Ni(111) (clean surface), ordered monolayer of the carboxylic acid C11H5F17O2 (R-COOH → RCOO* + ½ H2, R = 1H,1H,2H,2H-perfluorodecyl), 3.21 molecules/nm², 1 per cell
functional: rev-vdW-DF2
remark: not checked against measurements; uncertain by about 0.2 μB
change in spin moment of the ferromagnetic slab upon adsorption: 0.1 μB per molecule

H_i near the HfO2/GaN(0001) interface, a-HfO2/GaN(0001) (Ga face) interface 1, 1.3 Å into the a-HfO2, 1 O bonded at q = +1, 2 Hf bonded at q = -1
functional: HSE06
remark: one site in one model; one charge is only metastable; the H stays a proton, with its electrons on the stack's own atoms; this method missed its lab check; includes rebonding
vertical charge transition level above the GaN VBM (charge 0 → +1): 2.74 eV
Franck-Condon shift in the final state of the 0 → +1 charge transition: 1.43 eV
configuration-coordinate difference ΔQ between the +1 and 0 charge states: 7.8 amu^½ Å